| Formula | Case | Functional | Remark | Infrared intensity (per cell, field normal to the surface) [km/mol] |
|---|---|---|---|---|
| amorphous SiO2 with 4.1 OH/nm² | band of the Si-O stretch of O bonded to Hf and Si (mixed with the antisymmetric Hf-O stretch of O bonded to Hf and Si; the lower in wavenumber of 2 such; one mode per cell) at the reacting site after the step (O)2HfCl2* + H2O → (O)2HfCl(OH)* + HCl (earlier: HfCl4 binds at O-H and loses Cl as HCl, then the grafted group loses Cl as HCl to another O-H), 1.5 nm² per periodic cell | rev-vdW-DF2 | not checked against measurements; one small patch, and a learned potential made the glass; the product may have lower forms | 64 |